Crystal; Symmetry; Functional; Remark; Result
ordered W0.75Mo0.25Te1.5Se0.5; P-6m2; HSE06; -; calculated band-gap energy 0.63 eV
CuSn4S8; F-43m; r²SCAN; metallic, and in good metals electrons carry most of the heat; "Pugh's ratio B/G 2.18; longitudinal speed of sound 4.52 km/s; transverse wave speed c_T 2.41 km/s; average sound velocity 2.69 km/s; T_Debye 285 K; minimum lattice thermal conductivity κ_min 0.66 W m-1 K-1"
PdAu7; Fm-3m; r²SCAN; -; "bare intraband plasma frequency ħω_p 6.85 eV; lowest plasmon energy ħω_pl 21.02 eV; negative of the ratio of the real to the imaginary part of the permittivity at 633 nm 1.0; percentage of solar radiation absorbed by an opaque slab 27 %; T_vis of a 10 nm film 37 %; mean ε2 over 800–2500 nm (interband only, no Drude term) 29"
MgZnGa5; P4/mmm; r²SCAN; -; "plasma frequency 9.10 eV; root-mean-square Fermi velocity 12.8 ×10⁵ m/s; resistivity–mean free path product (ρλ) 7.99 ×10⁻¹⁶ Ω m²; lowest free-carrier plasma energy 8.96 eV; plasma frequency along the direction where it is highest 9.38 eV; ρ_0λ along the best axis 7.64 ×10⁻¹⁶ Ω m²"
C9H8N2S; P43; r2SCAN+rVV10; -; VB1–VB2 splitting 0.00 eV
HfNi2Zn3; P6/mmm; r²SCAN; -; bulk modulus K 154 GPa
MgNi2O3(O2); Cmcm; r2SCAN+U; -; bulk modulus K 74 GPa
Yb(NO3)3; P21/c; HSE06; -; calculated band-gap energy 4.10 eV
La2Pd2Pt6Sb; Amm2; r²SCAN; -; product of resistivity and electron mean free path along the least favourable axis 37.0 ×10⁻¹⁶ Ω m²
Mn2AuS4; Fd-3m; r²SCAN; -; "ratio of absorption cross-section to particle volume for a small sphere suspended in water at wavelengths of 400 to 700 nm 17 μm²/μm³; ratio of absorption cross-section to particle volume for a small sphere suspended in water at wavelengths of 700 to 1350 nm 10 μm²/μm³"
Cu2MgSnTe4; Pmn21; r2SCAN+rVV10; -; "energy above hull (E_hull) 35 meV atom⁻¹; cohesive energy per atom 3.29 eV atom⁻¹; ρ_calc 5.49 g/cc; SOC-corrected formation energy -0.341 eV atom⁻¹"
SnVO4; Cmmm; r2SCAN+U; -; "hole effective mass along c 1.1 m_0; hole effective mass along the b axis 5.0 m_0; effective hole mass parallel to a 5.6 m_0"
ScHfZr2; R3m; r²SCAN; -; ΔH_f 0.05 eV atom⁻¹
Pd5Ag2Au5; C2/m; r²SCAN; -; "CIELAB lightness L* 80; colour parameter a* 1; b* value 5; chroma in the CIE L*a*b* colour space 5"
CaCoTe2O8; Cmmm; r2SCAN+U; -; ΔH_f -1.55 eV atom⁻¹
C8H14O4; P21/c; r2SCAN+rVV10 shifted to the HSE06 gap; -; "lowest photon energy with direct absorption coefficient α_dir ≥ 1 μm⁻¹ 5.69 eV; calculated E_onset − E_g 0.72 eV; lowest photon energy with direct absorption coefficient α_dir ≥ 10 μm⁻¹ 6.36 eV; direct absorption coefficient at 589 nm 0.00 per μm; ideal solar cell efficiency η (thickness L = 0.5 μm, direct absorption) 0.0 %"
BaCu2S3; Immm; r²SCAN; -; "Cu–S nearest-neighbor distance 2.33 Å; Ba–S nearest-neighbor distance 3.17 Å"
RaPo; Fm-3m; HSE06; -; "calculated minimum direct band gap 2.21 eV; calculated E_gap with SO coupling 1.40 eV; calculated E_g^dir (with SOC) 1.40 eV"
RbLu2CuSe3S; Cmcm; r²SCAN; -; electronic band gap at the r2SCAN level without SOC 1.35 eV
LaPd6Al4; P-6m2; r²SCAN; -; "5d orbital population per La atom (occupied states) 2.1; occupied La 5d band centre relative to E_F -2.53 eV; 4f orbital population per La atom (occupied states) 0.2; occupied La 4f band centre relative to E_F -2.24 eV; 4d orbital population per Pd atom (occupied states) 9.3; occupied Pd 4d band centre relative to E_F -3.57 eV"
FeNi6Pd2; C2/m; r²SCAN; -; "shortest Ni–Ni distance 2.43 Å; Fe–Pd nearest-neighbor distance 2.54 Å"
U2As; P21/m; r²SCAN; -; As atomic magnetic moment μ(As) -0.06 μB
C16H28Cl2Pt; P-1; r2SCAN+rVV10; -; barycentre of the filled part of the Cl 3p band referenced to the valence band edge E_v -1.98 eV
RuIr2Te6; C2/m; r²SCAN; -; "CIELAB lightness L* 77; colour parameter a* -1; b* value 0.00; chroma in the CIE L*a*b* colour space 1"
ZnMnSnS4; Imma; r²SCAN; -; "average Bader charge of Zn 0.99 e; average Bader charge of Mn 1.30 e; average Bader charge of Sn 1.71 e; average Bader charge of S -1.00 e"
K2CaThTe4; P2/m; r2SCAN+rVV10; -; ΔH_f -1.58 eV atom⁻¹
YScInAl; F-43m; r²SCAN; -; "yttrium 4d density of states at the Fermi energy per eV per yttrium atom 0.53; scandium 3d density of states at the Fermi energy per eV per scandium atom 0.73; indium 5s density of states at the Fermi energy per eV per indium atom 0.041; indium 5p density of states at the Fermi energy per eV per indium atom 0.13; aluminum 3p density of states at the Fermi energy per eV per aluminum atom 0.16"
Sr2LaSi6; P6/mmm; r²SCAN; -; volume 22.4 Å³/atom
Pt2Au; I4/mmm; r²SCAN; -; DOS at the Fermi level (SOC included) 1.00 per eV per atom
BaCo2Si2O7; C2/c; HSE06; -; max abs(m) in Co atomic spheres 2.57 μB
perrhenyl fluoride; P2/c; r2SCAN+rVV10; -; "avg. Bader vol. (Re) 9.2 Å^3; avg. Bader vol. (O) 15.0 Å^3; avg. Bader vol. (F) 13.3 Å^3"
PdB2S4O16; P-1; r2SCAN+rVV10; -; "average Bader charge of Pd 1.12 e; average Bader charge of B 2.46 e; average Bader charge of S 4.05 e; average Bader charge of O -1.39 e"